First-principles data

[r2SCAN meta-GGA] cubic Ba2YSnO6 [Fm-3m, #225]: bulk modulus = 130 GPa
[GGA-PBEsol] Cu2Sn3 [P63/mmc], (0001) surface, 12.6 Å film: work function = 4.18 eV
[PBE0@PBE] t-hafnia: calculated band gap = 7.29 eV; vs expt.: HfO2 (monoclinic, P21/c): band gap 5.7 eV
[GGA-PBEsol] trigonal Ag7Cu2 [P-3m1, #164]: density of states within about 0.4 eV of the Fermi level = 0.273 states/eV per atom
[SevenNet-0 (machine-learned potential)] orthorhombic Ca2MgTeS2 [Immm, #71]: shear modulus (Hill average) = 20.96 GPa, Young's modulus (Hill average) = 55.16 GPa, highest zone-centre vibration of the computed cell = 221.7 cm⁻¹, Poisson's ratio (Hill average) = 0.316, longitudinal speed of sound in a polycrystal = 4.807 km/s, transverse speed of sound in a polycrystal = 2.495 km/s
[optB88-vdW] Ir3Co [P-6m2], (11-20) surface, 8.1 Å film: net magnetic moment = 0.41 μB/atom
[HSE12s] monoclinic BaLaCuS3(010) [P21/m, #11], 8.1 Å film: ionization energy = 4.97 eV
[HSE12] tetragonal Sr4SnP [P4/mmm, #123]: density of states within about 0.2 eV of the Fermi level = 0.355 states/eV per atom
[GGA-PBEsol] orthorhombic CoGa2(010) [Fddd, #70], 6.5 Å film: surface energy = 1.54 J/m2
[HSE06 hybrid DFT] CaLa2Ir, thin (11-20)-oriented layer, about 8 Å thick (on the ordered crystal's own axes): work function = 2.85 eV
[r2SCAN meta-GGA] Hg3STe2 [C2], Se substituting for S, 11.1% Se: calculated widest gap near the Fermi level = 1.035 eV, calculated gap between filled and empty levels = 1.035 eV
[GGA-PBEsol] rhombohedral Nb4VSn2 [R-3m, #166]: lowest optical phonon at the zone centre (negative if imaginary) = 104.1 cm⁻¹
[PET-OMAD-S (machine-learned potential)] monoclinic Cd2ZnTe3 [Cc, #9]: formation energy = -0.38 eV/atom
[HSE06 hybrid DFT] monoclinic Mg4In3Ga2 [C2/m, #12], Va_In× (next to 3 Ga, 2 In and 7 Mg), 36-atom cell, from the pure elements (remark: doubtful: it includes the strain energy of another functional's geometry): formation energy = 0.71 eV
[PBEsol+DMFT] Ni3Ge2 [R-3m], (0001) surface, 6.1 Å film: largest lasting moment of a d shell in the paramagnet = 0.069 μB, largest instantaneous moment of a d shell = 1.005 μB, mass enhancement of the quasiparticles = 1.345
[r2SCAN meta-GGA] monoclinic Mn3FeP2 [Pm, #6] (remark: doubtful): density of states within about 0.4 eV of the Fermi level = 0.541 states/eV per atom, largest spin moment on one atom = 3.559 μB
[HSE06 hybrid DFT] tetragonal Ta8Zn(100) [I4/mmm, #139], 9.6 Å film: density of states within about 0.2 eV of the Fermi level = 0.487 states/eV per atom
[MACE-MPA-0 (machine-learned potential)] monoclinic V3SeS3 [Cm, #8]: transverse speed of sound in a polycrystal = 3.419 km/s, elastic Debye temperature = 444.0 K
[MACE-MPA-0 (machine-learned potential)] monoclinic La2ScInO6(010) [P21/c, #14], 11.3 Å film: surface energy = 1.06 J/m2
[HSE06 hybrid DFT] hexagonal EuHgPb(10-10) [P63mc, #186], 4.3 Å film: net magnetic moment = 2.43 μB/atom
[HSE06 hybrid DFT] hexagonal Nb2CuZn3 [P63/mmc, #194]: calculated band gap = 0.00 eV
[GGA-PBEsol] B2 RhIn, Bi_Rh, 1 in 16: substitution energy = 3.61 eV
[vdW-DF2] AlB2-type manganese diboride [P6/mmm, #191], Be_Mn, 1 in 8: density of states within about 0.4 eV of the Fermi level = 0.333 states/eV per atom, spin polarisation near the Fermi level = 0.27 %, net spin moment of the cell = 4.332 μB, largest spin moment on one atom = 2.438 μB
[GGA-PBEsol] tetragonal Ag3SiTe4 [I-42m, #121], Se_Te, 1 in 16: substitution energy = -0.27 eV
[HSE06 hybrid DFT] tetragonal CrFeCo2(100) [I-4m2, #119], 3.5 Å film: calculated band gap = 0.00 eV
[vdW-DF-C09] rhombohedral Pt3Ag2(10-11) [R-3m, #166], 7.2 Å film (remark: doubtful: it includes the strain energy of another functional's geometry): surface energy = 2.17 J/m2
[HSE06 hybrid DFT] Ni2Au3CuSn6 [P-31m], (11-20) surface, 7.2 Å film: work function = 4.15 eV
[optPBE-vdW] tetragonal Hf4NbC2N3(110) [I4mm, #107], 9.0 Å film (remark: doubtful: it includes the strain energy of another functional's geometry): surface energy = 1.69 J/m2
[r²SCAN+SOC] Y2Pt3Cu [P63/mmc], Zr substituting for Y, 1 in 12: density of states within about 0.4 eV of the Fermi level = 0.440 states/eV per atom
[DFT-LDA] monoclinic ordered HfS0.5Se1.5 [P21/m, #11] (remark: doubtful): mean electron effective mass = 0.47 m_e
[GGA-PBEsol] orthorhombic Sr2Cu3O5 [Cmmm, #65], In_Cu (site 1 of 2), 1 in 12: substitution energy = -0.80 eV
[mTASK] ScAuAg, (100) film, about 9 Å thick: calculated band gap = 0.00 eV